Calculated properties

CaBaPH in P6_3mc, #186 / PBEsol / hole mass (harmonic mean over directions) 1.530 m_e / shear modulus (Hill average) 17.71 GPa / Young's modulus (Hill average) 45.78 GPa / elastic constant C11 67.99 GPa / elastic constant C12 31.67 GPa
Ga2SeSTe in Cc, +4.5% shear strain between [010] and [001] / r2SCAN / hole mass (harmonic mean over directions) 0.519 m_e / median energy of the optical transitions 5.374 eV / energy relative to the unstrained cell 4.106 meV/atom / shear stress 1.043 GPa
Bi12HfO20 in I23, +3.6% biaxial strain in the (001) plane, other dimensions held / PBEsol / hole mass (harmonic mean over directions) 1.198 m_e / energy relative to the unstrained cell 15.50 meV/atom / mean in-plane stress, positive in tension 4.247 GPa
GeClBr in C2/m, #12, at 6 GPa / r2SCAN+rVV10 / hole mass (harmonic mean over directions) 0.769 m_e
C4H4N6S2 in C2/c, #15, at 4 GPa / r2SCAN+D3(BJ) / hole mass (harmonic mean over directions) 2.104 m_e
AgGaS2 (AGS) in P3m1, #156, +1.5% uniaxial strain along [11-20] / PBEsol (remark: doubtful) / hole mass (harmonic mean over directions) 0.538 m_e
VS2H in R3m, #160, +3% uniaxial strain along [1-100], other dimensions held / r2SCAN+D3(BJ) / hole mass (harmonic mean over directions) 2.125 m_e / energy relative to the unstrained cell 7.910 meV/atom / uniaxial stress, positive in tension 6.217 GPa
CdNa2Br4 in Cmmm, #65, -2.25% uniaxial strain along [001], other dimensions held / HSE06 (remark: doubtful) / hole mass (harmonic mean over directions) 1.564 m_e